First-principles data

## C18H17FO4 [P-1, No. 2]
r2SCAN results
non-SOC r2SCAN band gap: 1.88 eV

## KNa2SbBr6 [R3]
r2SCAN results
non-SOC r2SCAN band gap: 3.52 eV